formula & space group & functional & real part of the dielectric constant at a wavelength of 633 nm & Im(ε) at 633 nm \\
\hline
Mg-Au-Zn compound MgAuZn₂ & #59 & r2SCAN & -6.8 & 27 \\